First-principles data

According to MS-B86bl, a neutral O interstitial in Mg3Pd (P63cm) (24-atom cell) has a density of states N(E) averaged over approximately E_F ± 0.4 eV of 0.382 states/eV per atom. According to rev-vdW-DF2, the neutral Vac_{Sn} defect in Ni1 Sn2 (Fm-3m, no. 225) (cell size N_atoms = 24) (remark: doubtful) has a density of states N(E) averaged over approximately E_F ± 0.4 eV of 0.453 states/eV per atom. At the GGA-PBEsol level, Ca1 Pt2 Y1 (Fm-3m, no. 225) shows a density of states N(E) averaged over approximately E_F ± 0.4 eV of 0.420 states/eV per atom. According to r2SCAN meta-GGA, the neutral Vac_{Ba} defect (9-fold site) in Ba3 Fe2 La1 O9 (P-3m1, no. 164) (cell size N_atoms = 30) has a density of states N(E) averaged over approximately E_F ± 0.4 eV of 0.161 states/eV per atom, an electron spin polarization in an energy window around E_F of -13.12 %, a total spin magnetic moment of the cell of 12.03 μB and a maximum local spin moment of 2.528 μB. At the HSE06 hybrid DFT level, the W_{Cr} defect in Al3 Cr1 (I4/mmm, no. 139) (site fraction 1/8) shows a density of states N(E) averaged over approximately E_F ± 0.4 eV of 0.216 states/eV per atom, an electron spin polarization in an energy window around E_F of -8.52 %, a total spin magnetic moment of the cell of 1.388 μB and a maximum local spin moment of 3.564 μB. According to GGA-PBEsol, Ni1 Pd6 Ti1 (P4/mmm, no. 123) has a density of states N(E) averaged over approximately E_F ± 0.4 eV of 1.304 states/eV per atom. At the r2SCAN meta-GGA level, Ag1 Au1 In2 Nb2 (Amm2, no. 38) shows a density of states N(E) averaged over approximately E_F ± 0.4 eV of 0.823 states/eV per atom and a mixing enthalpy with respect to P63/mmc NbAuIn and P63/mmc NbAgIn of 0.742 meV atom⁻¹. At the r²SCAN+SOC level, Hf4 Nb1 Zn5 (P4/mmm, no. 123) shows a density of states N(E) averaged over approximately E_F ± 0.4 eV of 0.481 states/eV per atom. According to GGA-PBEsol, Nb3 Pd2 Ta3 (R32, no. 155) has a density of states N(E) averaged over approximately E_F ± 0.4 eV of 1.044 states/eV per atom. According to r2SCAN meta-GGA, the Ga_{Sn} defect (next to 4 Hf, 4 Nb and 1 Zr) in Hf1 Nb2 Sn2 Zr1 (I4mm, no. 107) (site fraction 1/10) has a density of states N(E) averaged over approximately E_F ± 0.4 eV of 0.589 states/eV per atom. According to MS2, Ge1 Pt2 Si1 (Pmma, no. 51) has a density of states N(E) averaged over approximately E_F ± 0.4 eV of 0.173 states/eV per atom. According to r²SCAN+rVV10, a neutral In vacancy in MnAgIn2Se4 (I-42m) (32-atom cell) has a density of states N(E) averaged over approximately E_F ± 0.4 eV of 0.137 states/eV per atom, an electron spin polarization in an energy window around E_F of -23.63 %, a total spin magnetic moment of the cell of 19.48 μB and a maximum local spin moment of 4.393 μB.